Calculated properties

r2SCAN+U predicts that Sr2CrO3Cl (P4/nmm) has a minimum Cr–O interatomic distance of 1.88 Å, a minimum Sr–O interatomic distance of 2.44 Å and a minimum Cr–Cl interatomic distance of 2.95 Å.

r2SCAN meta-GGA predicts that ScAuGa (Pnma) has a principal EFG component V$_{zz}$ at the Sc site of -0.55 ×10²¹ V/m², an electric field gradient asymmetry η at the scandium nucleus of 0.39, a magnitude of the Sc quadrupole coupling constant of 2.94 MHz, a highest ν$_{NQR}$(Sc) of 0.620 MHz, a principal EFG component V$_{zz}$ at the Ga site of 8.24 ×10²¹ V/m² and an electric field gradient asymmetry η at the gallium nucleus of 0.06.

r2SCAN+rVV10 predicts that ordered PbBr$_{1.5}$Cl$_{0.5}$ (C2/m) has a Pb 6s orbital occupancy per atom of 2.0, a mean energy of the filled lead 6s states measured from the valence band edge of -6.08 eV, a Pb 6p orbital occupancy per atom of 1.3, a Br 4p orbital occupancy per atom of 5.4, a mean energy of the filled bromine 4p states measured from the valence band edge of -1.26 eV and a Cl 3p orbital occupancy per atom of 5.5.

r2SCAN+rVV10 shifted to the HSE06 gap predicts that K2AcNpS4 (P2/m) has a refractive index n (λ → ∞) of 2.17, an optical permittivity ε$_{opt}$ of 4.73, a 589 nm refractive index of 2.37, a long-wavelength Δn of 0.199, a birefringence at 589 nm of 0.388 and a direct absorption onset at α = 1 μm⁻¹ of 2.23 eV.

r2SCAN meta-GGA predicts that Ba$_{2}$Au$_{2}$SnAs (P$\bar{6}$m2) has an Im ε$_{inter}$ at ħω = 3 eV of 8.0 and an Im ε$_{inter}$ at ħω = 5 eV of 6.4.

r2SCAN meta-GGA predicts that Mg$_{2}$HfPd$_{9}$ (P4/mmm) has a reflectance at 450 nm of 64 %, a reflectance at 550 nm of 64 %, a reflectance at 633 nm of 52 % and a reflectance at 650 nm of 51 %.

r2SCAN+U predicts that Ni$_{2}$Mn$_{3}$Ti(PO$_{4}$)$_{6}$ (P1) has a P 3p orbital occupancy per atom of 1.0, a mean energy of the filled phosphorus 3p states measured from the valence band edge of -6.01 eV, an O 2p orbital occupancy per atom of 5.0 and a mean energy of the filled oxygen 2p states measured from the valence band edge of -3.82 eV.

HSE06 hybrid DFT predicts that MgVF$_{6}$ (C2/m) has a max abs(m) in V atomic spheres of 0.78 Bohr magnetons.

r2SCAN meta-GGA gives RhPt$_{2}$Zn (P4/mmm) an Im ε$_{inter}$ at ħω = 3 eV of 15 and an Im ε$_{inter}$ at ħω = 5 eV of 5.6.

r2SCAN meta-GGA predicts that La$_{2}$RuPt$_{3}$Ga$_{4}$ (P$\bar{4}$m2) has a shear modulus of elasticity of 37.3 GPa, a Young modulus of 102 GPa, a Poisson's coefficient ν of 0.37, a D$_{calc}$ of 10.7 g/cc, an inverse volume compressibility of 131 GPa and a universal anisotropy of 0.02.

r2SCAN meta-GGA predicts that NbNiCuIn (F-43m) has a density of electronic states at ε$_{F}$ of 0.54 per eV per atom.

r2SCAN+U+rVV10 predicts that CrI3 (R-3) has a magnitude of the I quadrupole coupling constant of 700 MHz and a highest ν$_{NQR}$(I) of 207 MHz.

r2SCAN meta-GGA predicts that KH$_{2}$PO$_{4}$ (P2$_{1}$/c) has a principal EFG component V$_{zz}$ at the K site of 1.71 ×10²¹ V/m², an electric field gradient asymmetry η at the potassium nucleus of 1, a magnitude of the K quadrupole coupling constant of 2.49 MHz, a highest ν$_{NQR}$(K) of 1.44 MHz, a principal EFG component V$_{zz}$ at the P site of -2.75 ×10²¹ V/m² and an electric field gradient asymmetry η at the phosphorus nucleus of 0.65.

r2SCAN meta-GGA gives Sc$_{6}$Ir$_{5}$Cu (Cmmm) a reflectance at 450 nm of 33 %, a reflectance at 550 nm of 51 %, a reflectance at 633 nm of 59 % and a reflectance at 650 nm of 61 %.

r2SCAN+rVV10 gives ordered SnSe$_{0.5}$S$_{0.5}$ (P2$_{1}$/m) a calculated hydrostatic deformation potential of the lowest direct gap (dE/d ln V) of 4.49 eV and an inverse volume compressibility of 29.8 GPa.

r2SCAN meta-GGA predicts that FeNiRh (Imm2) has a mean Fe Bader volume of 10.1 Å3, a mean Ni Bader volume of 11.6 Å3 and a mean Rh Bader volume of 15.8 Å3.